Formula	Symmetry	Case	Functional	Result
orthorhombic W<sub>2</sub>MoO<sub>9</sub>	Cmmm	-0.75% biaxial strain in the (001) plane	r2SCAN	longest distance from O to its first shell of neighbours 1.904 Å; strain normal to the (001) plane 0.094 %
monoclinic ZrHfSiO<sub>6</sub>	P2	at 1.5 GPa	PBEsol	longest distance from O to its first shell of neighbours 1.941 Å; change in volume -1.797 %
layered Li<sub>2</sub>MnO<sub>3</sub>	C2/m	+3% biaxial strain in the (001) plane	LDA	longest distance from O to its first shell of neighbours 2.161 Å; strain normal to the (001) plane -1.357 %
SrHfO3	Cmcm	+0.5% uniaxial strain along [100]	PBE	longest distance from O to its first shell of neighbours 2.099 Å; mean transverse strain -0.091 %